Simulation summary

crystal, space group, case, theory, electron affinity (EA) [eV]
orthorhombic ordered Sn₀.₅Ge₀.₂₅Si₀.₂₅, Ama2, "(0 1 0) surface plane, H-passivated thin film, t = 12.1 Å", DFT-HSE06, 3.94
monoclinic KNO₂ (potassium nitrite), P2₁/c, "(0 0 1) surface plane, t_film = 13.4 Å", DFT-HSE06, 1.68